crystal, symmetry, case, method, remark, A_iso(⁶⁹Ga) [MHz], ⁶⁹Ga anisotropic hyperfine parameter b (A∥ = a + 2b) [MHz]
wurtzite gallium nitride, #186, "ruthenium interstitial (Ru_i), charge +1, spin 1/2, about Cs symmetry, nucleus: Ga with 4 N at 1.84 to 2.14 Å and 1 Ru at 2.28 Å, 2.28 Å from the atom with the most spin, mean of 2 alike", DD-PBE0 on HSE06 geometries, this charge is never the stable one; the isotropic part lacks core polarization, -16.9, 3.07